First-principles data

zincblende niobium(III) nitride (space group F-43m) was studied in SevenNet-0 (machine-learned potential), where its formation enthalpy equals -0.70 eV atom⁻¹. When NbN (hexagonal) is measured, the formation enthalpy is -56.8 kcal/mol. Within PBE+D3(BJ), hexagonal TaBiTe₄ (space group P-6m2) is found to have a formation enthalpy of -0.10 eV atom⁻¹. rhombohedral ZrIn₂SnO₆ (space group R32) was studied in PBE, where its formation enthalpy equals -1.75 eV atom⁻¹. tetragonal KScF₄ (potassium scandium tetrafluoride) (space group I-4m2) was studied in PBE+SOC (remark: doubtful: it includes the strain energy of another functional's geometry), where its formation enthalpy equals -3.61 eV atom⁻¹.